* Co3Ga2Al2 in R-3m, (0001) surface, 19.2 Å film: HISS (remark: doubtful: it includes the strain energy of another functional's geometry) γ_surf 1.65 J/m²
* Y2CoS2Te2O14 in P-1, hafnium-on-yttrium substitution, 1/4 substitution: HSE12s (remark: doubtful) theoretical max. energy gap near E_F 2.481 eV
* barium palladium indium germanide BaPd2InGe in P4/nmm, (1 0 0) slab, 4.5 Å thick: r²SCAN WF 3.07 eV
* Ge2Si2C in Cm, (0 1 0) slab, 5.4 Å thick: HSE mean density of states in a window of roughly ±0.2 eV centred on E_F 0.254 states/eV per atom
* indium tantalate (InTaO4) in Cmmm, (1 0 0) slab, 10.1 Å thick: GGA-PBEsol conduction band minimum below the vacuum level 6.44 eV
* yttrium rhodium silicide Y2RhSi2 in C2/m, silver-on-rhodium substitution, 1/6 substitution: HSE mean density of states in a window of roughly ±0.4 eV centred on E_F 0.452 states/eV per atom
* CaIrFeGe2 in I-4m2, Ru substituting for Fe, 1 in 5: HSE (remark: doubtful: it includes the strain energy of another functional's geometry) substitution energy -1.10 eV
* intermetallic PtAu4Ag in Cmc21: PET-OMAD-S (machine-learned potential) E_form 0.01 eV/atom
* magnesium copper selenide MgCu2Se2, (11-20) thin film, roughly 8 angstroms thick, using the ordered phase's crystallographic axes, outermost selenium atoms replaced by sulfur: HSE12 theoretical band-gap energy 2.31 eV
* NaHgPS4 in I-4: r²SCAN (remark: without LO-TO splitting) highest optical phonon frequency at Γ 537 1/cm
* InB3P2As2 in Amm2: GGA-PBEsol mean density of states in a window of roughly ±0.4 eV centred on E_F 0.079 states/eV per atom, Voigt–Reuss–Hill shear modulus 56.19 GPa, Hill-averaged Young's modulus 143.2 GPa, VRH Poisson's ratio 0.275, empirically estimated Vickers hardness 8.484 GPa
* intermetallic Ba5Ag2Sn in Fmmm, neutral missing barium atom (site 1 of 3), periodic cell with 32 atoms: GGA-PBEsol mean density of states in a window of roughly ±0.4 eV centred on E_F 0.931 states/eV per atom
* Ca4PdAu2Ag in R-3m: r²SCAN atomic volume 23.3 Å3/atom
* LiSrBi in P4/nmm, (100) surface, 12.0 Å film: GGA-PBEsol average nearest-neighbor distance ⟨d_NN⟩ 2.975 Å, film thickness t from the outermost nuclear positions 9.870 Å, shortest interatomic contact 2.709 Å
* CdZn3S3Te in P3m1, neutral missing zinc atom (site 3 of 6), relative to the pure elements, supercell of 48 atoms: r²SCAN formation enthalpy 3.50 eV
* Pb4SeS2 in C2/m: GGA-PBEsol density 8.502 g/cc, average nearest-neighbor distance ⟨d_NN⟩ 2.896 Å, a 27.64 Å, lattice parameter b 4.000 Å, c-axis lattice parameter 6.893 Å, β (conventional cell) 94.80 degrees